Calculated properties

At the PET-MAD-S 1.6 (machine-learned potential) level, monoclinic GeSi3Te4Ti2Zr2 (Cc) (remark: doubtful: it relaxed to a cell whose proportions differ from the given one's by over 8%) shows a formation energy per atom of -0.8 eV/atom.
According to DFT-PBEsol, TaWCo4 (P-3m1) has a frequency of the lowest Γ-point optical mode (negative values denote imaginary frequencies) of 40.38 cm⁻¹.
At the DFT-HSE06 level, orthorhombic Co5Mo2Ni (Amm2) (remark: doubtful: it includes the strain energy of another functional's geometry) shows a formation energy per atom of 0.3 eV/atom.
According to DFT-HSE06, trigonal C3Y2Zr (P-3m1) (on the lattice of Y2ZrN3) has a calculated VBM–CBM gap of 0.0 eV.
According to MACE-MPA-0 (machine-learned potential), orthorhombic Co3Fe3MnPt (Pmm2) (+2.4% biaxial strain in the (010) plane, other dimensions held) has an E_strained − E_unstrained of 17.23 meV atom⁻¹ and an average in-plane stress (σxx + σyy)/2 (tensile > 0) of 8.798 GPa.
At the PET-OMat-S (machine-learned potential) level, Tl2SnSeTe (P21/m) shows a cell volume per atom of 36 Å³/atom.
At the DFT-PBEsol level, monoclinic In4LaRh2Y (C2/m) (at 3 GPa) shows a density of states N(E) averaged over approximately EF ± 0.4 eV of 0.502 states/eV per atom.
According to WC, fluorite-type NiSi2 (+0.75% biaxial strain in the (001) plane) has a density of states N(E) averaged over approximately EF ± 0.2 eV of 0.297 states/eV per atom, an average vF of 6.777 10⁵ m/s, an E_strained − E_unstrained of 0.709 meV atom⁻¹ and an average in-plane stress (σxx + σyy)/2 (tensile > 0) of 1.111 GPa.
At the vdW-DF2 level, rhombohedral GaIn3SSe3 (R3m) (+1.2% shear strain between [11-20] and [0001]) shows a harmonic average of the effective mass of holes over crystal directions of 0.136 m_0.
At the DFT-r2SCAN level, CaIrO3-type MgO3Si (-3% biaxial strain in the (001) plane, other dimensions held) shows a 50th-percentile optical transition energy of 15.23 eV, an E_strained − E_unstrained of 29.92 meV atom⁻¹ and an average in-plane stress (σxx + σyy)/2 (tensile > 0) of -20.49 GPa.
According to rVV10, In3Te4 (R-3m) (+1.6% uniaxial strain along [1-100]) has a density of states N(E) averaged over approximately EF ± 0.2 eV of 0.276 states/eV per atom, an E_strained − E_unstrained of 1.263 meV atom⁻¹ and a uniaxial stress (tension positive) of 0.751 GPa.
At the DFT-HSE06 level, monoclinic Co2Ni3Pd2 (Cm) (remark: doubtful: the cell isn't fully relaxed) shows a density of states N(E) averaged over approximately EF ± 0.2 eV of 0.324 states/eV per atom, a spin polarization near EF of -23.24 % and a largest atomic spin magnetic moment of 2.406 μB.
According to DFT-HSE06, orthorhombic Cd2SSe2TeZn2 (Amm2) has a cell volume per atom of 27 Å³/atom.
According to DFT-HSE06, triclinic AsCa2P2Sb3 (P1) has a density of 4.553 g cm⁻³, an average nearest-neighbor distance of 2.553 Å, an a-axis length of 4.766 Å, a lattice parameter b of 7.063 Å and a unit-cell edge length c of 7.414 Å.
According to HSE06+D3(BJ), trigonal Se8Sn3Zr (P-3m1) has a calculated lowest direct bandgap of 0.895 eV.
At the DFT-r2SCAN level, cubic AgCuSnY (F-43m) (on the lattice of YAgCuPb) shows an average nearest-neighbor distance of 2.998 Å and an average Sn-site bond length (8 nearest neighbors) of 2.998 Å.
At the BEEF-vdW level, Ru3Ga (Fm-3m) shows a frequency of the lowest Γ-point optical mode (negative values denote imaginary frequencies) of 171.9 cm⁻¹.
According to PET-OMat-S (machine-learned potential), tetragonal MnPt7 (I4/mmm) (+1.5% uniaxial strain along [110]) has a cell volume per atom of 15 Å³/atom.
According to PET-OMat-S (machine-learned potential), rhombohedral FeIrMoPb (R3m) has an incompressibility of 171 GPa.
At the SCAN+rVV10 level, trigonal AlF6NiTl (P312) shows a cell volume per atom of 15 Å³/atom.
At the r²SCAN+D3(BJ) level, trigonal SSe7Sn2Ta2 (P3m1) (+1.6% biaxial strain in the (0001) plane, other dimensions held) shows a density of states N(E) averaged over approximately EF ± 0.4 eV of 0.354 states/eV per atom, an E_strained − E_unstrained of 6.036 meV atom⁻¹ and an average in-plane stress (σxx + σyy)/2 (tensile > 0) of 2.483 GPa.
At the DFT-PBEsol level, SrCaPdNiAs4 (P1) (+1% uniaxial strain along [100]) shows a density of states N(E) averaged over approximately EF ± 0.4 eV of 0.374 states/eV per atom, an E_strained − E_unstrained of 0.370 meV atom⁻¹ and a uniaxial stress (tension positive) of 0.652 GPa.
According to DFT-r2SCAN, rhombohedral CrV4 (R-3m) (-2% uniaxial strain along [0001]) has a cell volume per atom of 13 Å³/atom.
At the DFT-r2SCAN level, cubic KRbTeZn (F-43m) (on the lattice of RbKHgTe) shows a calculated VBM–CBM gap of 2.1 eV.